Simulation summary

r2SCAN run on amorphous InGaZnO4 of low density (5.53 g/cm³), In atom (bonded to 6 O; to 5 O without the defect; 2.50 Å from the defect) at interstitial H (charge -1; as a hydroxyl; nearest metals In at 2.5 Å, Ga at 2.5 Å, Ga at 2.6 Å, Zn at 2.6 Å and In at 3.1 Å) (remark: not checked against measurements; a learned potential made the glass; metals trap two of the electrons, and in HSE06 such forms are almost never as stable as charge +1; includes a lasting rearrangement of the glass; without the cell's charged background, about 0.2 eV higher per unit of positive charge; with the core hole its sign may differ) finished: initial-state contribution to the In 1s binding energy shift from the average over In atoms in the defect-free film = 0.09 eV, ΔEB(In 1s, initial state) with respect to the same site in the defect-free cell = 0.00 eV